Calculated properties

NH2/H-terminated AlN(10-10) (one NH2 on each surface Al, one H on each surface N), band of the symmetric N-H stretch of hydrogen-bonded NH2 bonded to Al (one mode per cell) at the reacting site before the step N-H* + N-Hf(NH2)3* → (N)2Hf(NH2)2* + NH3 (earlier: HfCl4 binds at N-H and loses Cl as HCl, then NH3 replaces the grafted group's Cl with NH2, releasing HCl (three times)), cell covering 0.9 square nanometres by DFT (PBEsol) (remark: not checked against measurements; another conformer than in r2SCAN+rVV10) → IR intensity per cell with the field normal to the surface 0.2 km/mol
otherwise hydrogen-terminated Si(110) surface, band of the Si-H stretch of SiH bonded to three Si (the higher in wavenumber of 2 such; one mode per cell) at the reacting site after the step H2O(g) → OH* + H* (at two bonded surface atoms (bare Si and bare Si)), cell covering 1.3 square nanometres by r2SCAN+rVV10 (remark: not checked against measurements; the product may have lower forms) → IR intensity per cell with the field normal to the surface 9.9 km/mol
hydroxylated α-Al2O3(0001) surface with 15.3 bridging OH groups per nm², band of the Al-O stretch of OH bonded to two Al and Mo (mixed with the Al-O stretch of O bonded to two Al and Mo; one mode per cell) at the reacting site after the step O-H* + O-MoF5* → (O)2MoF4* + HF (earlier: MoF6 binds at O-H and loses F as HF), cell covering 1.4 square nanometres by DFT (PBEsol) (remark: not checked against measurements; the product may have lower forms; less sure, as it couples to atoms that were held; rough, from few k-points) → total in-plane IR intensity per cell (both components added) 8.5 km/mol
amorphous SiO2 with 4.1 OH/nm², band of the N-C stretch of CH3 bonded to N (mixed with the C-C stretch of CH3 bonded to C; one mode per cell) at the reacting site after the step (O)2Hf(NEtMe)2* + H2O → (O)2Hf(NEtMe)(OH)* + HNEtMe (earlier: Hf(NEtMe)4 binds at O-H and loses NEtMe as HNEtMe, then the grafted group loses NEtMe as HNEtMe to another O-H), cell covering 1.5 square nanometres by DFT (PBEsol) (remark: not checked against measurements; one small patch, and a learned potential made the glass; the product may have lower forms) → IR intensity per cell with the field normal to the surface 4.7 km/mol